Calculated properties

At the HSE06+D3(BJ) level, TiNbZrS₃Se₃ (R3, rhombohedral) (remark: doubtful: it includes the strain energy of another functional's geometry) shows a formation energy of -1.3 eV atom⁻¹.

At the rVV10 level, C13H6Cl2N3O2 (P21/c) (-4.5% biaxial strain in the (001) plane) shows an elastic strain energy of 3.921 meV/atom and a mean biaxial stress (tension positive) of -1.298 GPa.